Simulation summary

We ran DFT-PBEsol on Sn2 Te1 [C2/m] and found that its ΔH$_{f}$ is -0.11 eV per atom. We ran DFT-PBEsol on Fe1 Mo1 O6 Pb2 [P4/mmm] and found that its ΔH$_{f}$ is -1.45 eV per atom. We ran DFT-PBEsol on Al3 In4 N4 Sb3 [R3m] and found that its ΔH$_{f}$ is -0.04 eV per atom. When Cl1 Li1 O2 [Cmcm] is calculated with DFT (LDA) (remark: doubtful: it includes the strain energy of another functional's geometry), the ΔH$_{f}$ is -0.98 eV per atom. When C1 Pd3 [P6$_{3}$22] is calculated with vdW-DF2, the ΔH$_{f}$ is 0.24 eV per atom. When Cr1 Li1 Se2 [R$\bar{3}$m] is calculated with DFT-r2SCAN, the ΔH$_{f}$ is -1.10 eV per atom. We ran DFT-PBEsol on Fe3 Ga1 Pt4 [Pmmm] and found that its ΔH$_{f}$ is -0.30 eV per atom. We ran DFT-PBEsol on Cd1 Hg3 Te4 [Amm2] and found that its ΔH$_{f}$ is -0.22 eV per atom. We ran MS0 on C1 Hg1 Ti2 [R$\bar{3}$m] (remark: doubtful: it includes the strain energy of another functional's geometry) and found that its ΔH$_{f}$ is -0.69 eV per atom. When Al6 Co1 Cu3 Ni2 [Pm] is calculated with DFT-HSE06, the ΔH$_{f}$ is -0.46 eV per atom. When Ag1 Ga2 Pd1 [P4/mmm] is calculated with mBEEF, the ΔH$_{f}$ is -0.31 eV per atom. When Cd1 Pb1 S4 Sn2 [Imma] is calculated with PET-OMat-S (machine-learned potential), the ΔH$_{f}$ is -0.45 eV per atom. We ran DFT-r2SCAN on Mn1 Nb3 Si2 Sn2 [P$\bar{6}$m2] and found that its ΔH$_{f}$ is -0.17 eV per atom. We ran DFT-PBEsol on NiAg5In4 [C2/m] and found that its ΔH$_{f}$ is 0.02 eV per atom. We ran DFT-HSE06 on Hg1 Mg2 Se1 Te3 Zn1 [Amm2] and found that its ΔH$_{f}$ is -0.80 eV per atom. We ran DFT-HSE06 on Ca1 O6 Ta2 [C2/m] and found that its ΔH$_{f}$ is -3.12 eV per atom. We ran PET-OMat-S (machine-learned potential) on Co1 Fe1 Mn1 Ni1 [R3m] and found that its ΔH$_{f}$ is 0.05 eV per atom. When Al1 As1 Bi1 P1 [Pmm2] is calculated with MACE-MPA-0 (machine-learned potential), the ΔH$_{f}$ is -0.08 eV per atom. When MgZnSSe [P63mc] is calculated with WC, the ΔH$_{f}$ is -1.04 eV per atom. When Hf1 S3 Se3 Sn2 [R3] is calculated with r2SCAN-L (remark: doubtful: it includes the strain energy of another functional's geometry), the ΔH$_{f}$ is -0.79 eV per atom. When Ca1 Cu4 O6 Pb1 [Pmm2] is calculated with GAM (remark: doubtful: it includes the strain energy of another functional's geometry), the ΔH$_{f}$ is -0.75 eV per atom. We ran DFT-r2SCAN on Ag1 Ni1 Sn8 [C222] and found that its ΔH$_{f}$ is 0.07 eV per atom. When C3 Ge5 Nb1 Si7 [R3m] is calculated with DFT-HSE06 (remark: doubtful: it includes the strain energy of another functional's geometry), the ΔH$_{f}$ is 0.36 eV per atom. We ran r2SCAN+rVV10 on B1 Pt1 [R$\bar{3}$m] and found that its ΔH$_{f}$ is -0.20 eV per atom. We ran DFT (LDA) on F6 Rb3 Sb1 [R3] (remark: doubtful: it includes the strain energy of another functional's geometry) and found that its ΔH$_{f}$ is -2.77 eV per atom. When Y3Si [R-3m] is calculated with PET-OMat-S (machine-learned potential), the ΔH$_{f}$ is -0.17 eV per atom. When Co3 Ni5 [P4/mmm] is calculated with DFT-PBEsol, the ΔH$_{f}$ is -0.01 eV per atom. We ran MACE-MPA-0 (machine-learned potential) on Nb1 Sc6 Zr1 [Pmm2] and found that its ΔH$_{f}$ is 0.02 eV per atom. We ran DFT-HSE06 on C4 Mo1 Nb3 [I4/mmm] and found that its ΔH$_{f}$ is -0.46 eV per atom. When KHBr2 [I4/mcm] is calculated with DFT-PBEsol, the ΔH$_{f}$ is -1.15 eV per atom. When Co3 Ni2 Pt1 [I4$_{1}$/amd] is calculated with DFT-PBEsol, the ΔH$_{f}$ is -0.03 eV per atom. When C1 Sn1 Zr6 [R$\bar{3}$] is calculated with DFT-r2SCAN, the ΔH$_{f}$ is -0.44 eV per atom.